Computed values

When Dy2W3O12 (dysprosium(III) tungstate) in No. 15 is calculated with r²SCAN, the average on-site harmonic force constant for dysprosium is 205 N/m, the average on-site harmonic force constant for tungsten is 933 N/m and the average on-site harmonic force constant for oxygen is 275 N/m.

We ran r²SCAN+rVV10 on HgCd2Te3 in No. 36 and found that its average on-site harmonic force constant for mercury is 62 N/m, its average on-site harmonic force constant for cadmium is 76 N/m and its average on-site harmonic force constant for tellurium is 104 N/m.

When MgS2 in No. 205 is calculated with r²SCAN, the average on-site harmonic force constant for magnesium is 90 N/m and the average on-site harmonic force constant for sulfur is 153 N/m.

We ran r²SCAN on MgRh2RuO6 in No. 146 and found that its average on-site harmonic force constant for magnesium is 169 N/m, its average on-site harmonic force constant for rhodium is 435 N/m, its average on-site harmonic force constant for ruthenium is 454 N/m and its average on-site harmonic force constant for oxygen is 232 N/m.

We ran r²SCAN on phenakite-type beryllium phosphorus nitride and found that its average on-site harmonic force constant for beryllium is 225 N/m, its average on-site harmonic force constant for phosphorus is 785 N/m and its average on-site harmonic force constant for nitrogen is 479 N/m.

When PbC4NH5S2 in P-1 is calculated with r²SCAN+rVV10, the average on-site harmonic force constant for nitrogen is 732 N/m, the average on-site harmonic force constant for hydrogen is 241 N/m, the average on-site harmonic force constant for lead is 85 N/m, the average on-site harmonic force constant for carbon is 697 N/m and the average on-site harmonic force constant for sulfur is 186 N/m.

We ran r²SCAN on Mg2AsN3 in Cmc21 and found that its average on-site harmonic force constant for magnesium is 175 N/m, its average on-site harmonic force constant for arsenic is 578 N/m and its average on-site harmonic force constant for nitrogen is 294 N/m.

When CsAu3S2 in No. 164 is calculated with r²SCAN+rVV10, the average on-site harmonic force constant for cesium is 22 N/m, the average on-site harmonic force constant for gold is 121 N/m and the average on-site harmonic force constant for sulfur is 164 N/m.

When In4Se3S2 in No. 12 is calculated with r²SCAN+rVV10, the average on-site harmonic force constant for indium is 84 N/m, the average on-site harmonic force constant for selenium is 75 N/m and the average on-site harmonic force constant for sulfur is 88 N/m.

When rhombohedral yttrium oxide fluoride in No. 166 is calculated with r²SCAN, the average on-site harmonic force constant for yttrium is 236 N/m, the average on-site harmonic force constant for oxygen is 185 N/m and the average on-site harmonic force constant for fluorine is 99 N/m.

We ran r²SCAN on BaZnPF in No. 129 and found that its average on-site harmonic force constant for barium is 99 N/m, its average on-site harmonic force constant for zinc is 72 N/m, its average on-site harmonic force constant for phosphorus is 108 N/m and its average on-site harmonic force constant for fluorine is 66 N/m.

We ran r²SCAN on Sn3Ge in P-4m2 and found that its average on-site harmonic force constant for tin is 137 N/m and its average on-site harmonic force constant for germanium is 131 N/m.